Simulation summary

Within r²SCAN+rVV10, Y2GaTe (Cmcm) is found to have a states at the Fermi level of 0.59 per eV per atom.

Nb2Fe3Ni (P63/mmc) was studied in r2SCAN, where its states at the Fermi level equals 0.93 per eV per atom.